First-principles data

Task: estimate the r2SCAN shifted to the HSE06 gap result for rhombohedral sodium promethium samarium sulfide Na4Pm3SmS8 (space group R-3m).
Answer: RI (long-wavelength limit) 2.24, optical permittivity ε_opt 5.02, index of refraction at 589 nm 2.36, birefringence in the long-wavelength limit 0.123, Δn at 589 nm 0.153 and Abbe number 14

Task: estimate the r2SCAN+rVV10 result for triclinic C12H9Cl4N2O2 (space group P-1).
Answer: E_hull 302 meV/atom, cohesive energy of the solid 4.81 eV/atom and mass density 1.82 g/cm3

Q: What does r2SCAN+rVV10 give for monoclinic cesium praseodymium actinium telluride Cs3PrAc2Te6 (space group C2/m)?
A: The electron effective mass mn* (density of states) is 1.2 m₀, the effective density of states for electrons at room temperature is 3.3e+19 per cm³, the energy separation between the two lowest conduction bands is 0.26 eV, the effective mass (holes) is 0.83 m₀, the valence-band density-of-states effective mass is 1.4 m₀ and the effective density of states in the valence band at room temperature is 4.4e+19 per cm³.

Q: What does r2SCAN give for monoclinic zirconium niobium carbide ZrNb5C4 (space group C2/m)?
A: The real relative permittivity (n² − k²) at 633 nm is 3.6 and the optical dielectric constant (imaginary part, 633 nm) is 21.

Task: estimate the r2SCAN result for tetragonal Cr3Sr2As2O2 (space group I4/mmm).
Answer: mean atoms-in-molecules (AIM) basin volume for Sr 16.6 Å^3, mean atoms-in-molecules (AIM) basin volume for Cr 12.8 Å^3, mean atoms-in-molecules (AIM) basin volume for As 27.8 Å^3 and mean atoms-in-molecules (AIM) basin volume for O 13.0 Å^3

Q: What does HSE06 give for monoclinic nickel cobalt chloride NiCoCl4 (space group P2/m)?
A: The maximum absolute local magnetic moment on Co (atomic-sphere integration) is 2.68 Bohr magnetons, the maximum absolute local magnetic moment on Ni (atomic-sphere integration) is 1.68 Bohr magnetons and the maximum absolute local magnetic moment on Cl (atomic-sphere integration) is 0.13 Bohr magnetons.

Task: estimate the r2SCAN result for BaPd5As3 (space group Cmcm).
Answer: hyperbolic window width 0.00 eV and mean interband ε″ (800–2500 nm) 36

Q: What does HSE06 give for tetragonal barium gold bismuth antimonide BaAu2BiSb (space group P4/nmm)?
A: The calculated band-gap energy is 0.0 eV.

Q: What does r2SCAN give for monoclinic bismuth americium oxide BiAm3O3 (space group C2/m)?
A: The second-order elastic constant C46 is 1.2 GPa.

Q: What does r2SCAN give for the 193Ir Mössbauer spectrum of orthorhombic intermetallic Sr2IrPtIn4 (space group Amm2)?
A: The isomeric shift of iridium referred to Ir metal is 0.11 mm/s.

Task: estimate the r2SCAN result for monoclinic intermetallic Mg8Cu2Ag (space group C2/m).
Answer: N_3d(EF) of Cu in states/(eV·Cu atom) 0.051 and N_4d(EF) of Ag in states/(eV·Ag atom) 0.023

Q: What does r2SCAN give for tetragonal intermetallic Ca2Au3GaAl4 (space group P-4m2)?
A: The nearest-neighbour Au–Al distance is 2.50 Å, the nearest-neighbour Ga–Al distance is 2.60 Å and the nearest-neighbour Ca–Al distance is 3.28 Å.

Task: estimate the r2SCAN result for tetragonal intermetallic Mg2Rh (space group I4/mmm).
Answer: real relative permittivity (n² − k²) at 633 nm -6.5 and optical dielectric constant (imaginary part, 633 nm) 16

Q: What does r2SCAN+U give for tetragonal cerium plutonium oxide Ce3Pu2O9 (space group I-4m2)?
A: The nearest-neighbour Pu–O distance is 2.22 Å and the nearest-neighbour Ce–O distance is 2.31 Å.

Task: estimate the r2SCAN result for NiRu2IrAl4 (space group R-3m).
Answer: average QTAIM charge of Ni -1.20 e, average QTAIM charge of Ru -2.21 e, average QTAIM charge of Ir -2.86 e and average QTAIM charge of Al 2.12 e

Q: What does r2SCAN give for BaPd6Sn4 (space group P-6m2)?
A: The shear modulus G is 23.9 GPa, the modulus of elasticity in tension is 66.9 GPa, the ν is 0.40, the mass density is 9.37 g/cm3, the bulk modulus (K) is 108 GPa and the Ranganathan–Ostoja-Starzewski anisotropy index is 0.28.